crystal, space group, case, functional, result
KNOF2, Pnma, "(100) slab, 2 F termination above K", r2SCAN, outer atoms move out from slab middle (F) -0.19 Å
K6Ti2O7, P21/c, "(001) surface, ending in O over K and TiO", r2SCAN, outer atoms move out from slab middle (O) -0.09 Å
Sr2ZrTaO6, C2/m, "(001) slab, half a layer of Ta termination above 2 O", r2SCAN, outer atoms move out from slab middle (Ta) -0.58 Å
Tl3VSe4, I-43m, "(110) slab, half a layer of Tl termination above Se", r2SCAN+rVV10, outer atoms move out from slab middle (Tl) -0.44 Å
K4Na2Si6O15, C2/c, "(10-1) surface, ending in K over K, Na, O, O, O and Si", r2SCAN, outer atoms move out from slab middle (K) -0.52 Å
CuB2S4O16, P-1, "(100) surface, ending in O over O", r2SCAN, outer atoms move out from slab middle (O) -0.03 Å
Sc2HfP3, C2/m, "(131) slab, Sc2HfP3 termination above Sc2HfP3", r2SCAN, outer atoms move out from slab middle (P) 0.10 Å; outer atoms move out from slab middle (Sc) -0.12 Å; outer atoms move out from slab middle (Hf) -0.20 Å
TbRhIn5, P4/mmm, "(112) slab, 2 In termination above TbRhIn", r2SCAN, outer atoms move out from slab middle (In) 0.15 Å
YPd2O4, I4_1/a, "(001) slab, half a layer of Pd termination above 2 O", r2SCAN, outer atoms move out from slab middle (Pd) -0.55 Å
Ca10Al6Ge9, R-3m, "(01-12) slab, Al termination above Ge", r2SCAN, outer atoms move out from slab middle (Al) -0.26 Å
La2BiO2, I4/mmm, "(001) slab, half a layer of Bi termination above La", r2SCAN, outer atoms move out from slab middle (Bi) -0.23 Å
La2ScRhO6, P21/c, "(010) surface, ending in 2 O over La", r2SCAN, outer atoms move out from slab middle (O) -0.28 Å